DFT results

DFT-PBEsol gives CsRbPbSnCl₆ (space group P2/m) a mean Cs–neighbor distance (8 nearest neighbors) of 3.650 angstrom and a mean Rb–neighbor distance (8 nearest neighbors) of 3.631 angstrom.